Computed values

## C2/c Pd5B2(100) on 4H SiC(11-20)
r2SCAN+rVV10 with HSE06 band edges results
remark: this method failed a lab check: a barrier's change between two metals on one substrate
n-type Schottky barrier height: 1.93 eV
p-type Schottky barrier height: 1.22 eV

## monoclinic Na5Mg6Zn4Al5S20 (#8)
DD-r2SCANH with spin-orbit coupling results
offset of the lowest direct gap above the band gap computed with DD-r²SCANH: 0.00 eV

## ZrRu (100) contact on SnO (001)
r2SCAN+rVV10 with HSE06 band edges results
remark: this method failed a lab check: a barrier's change between two metals on one substrate
n-type Schottky barrier height: 0.0955 eV
p-type Schottky barrier height: 0.147 eV

## rhombohedral SrThN2 (#166)
DFT-HSE06 results
calculated Eg^dir: 1.90 eV

## orthorhombic CdIn2GeN4 (#31)
DFT-r2SCAN results
atomic volume: 14.3 Å³/atom

## Pm-3n V3Sn(111) on P63mc BeO(10-10)
r2SCAN+rVV10 results
remark: this method failed a lab check: work of separation
ideal work of separation: 1.32 J/m²

## SrZn2As2 (0001) grown on t-HfO2 (101)
r2SCAN+rVV10 results
ideal work of separation: 0.810 J/m²
shortest interatomic distance across the interface: 2.01 Å
interfacial dipole shift: 0.295 eV

## NaCl (110)/Sb2Se3 (101) interface, lattice match 3
r2SCAN+rVV10 with HSE06 band edges results
hole barrier from NaCl into Sb2Se3: -1.89 eV
electron barrier from Sb2Se3 into NaCl: 3.46 eV